DFT results

HSE predicts that monoclinic Cu2 Se4 Tl2 Zr1 (C2/m, monoclinic) has a theoretical E_g^dir of 0.77 eV, a theoretical SOC-corrected band gap of 0.74 eV and a theoretical minimum vertical band gap in the presence of SOC of 0.74 eV.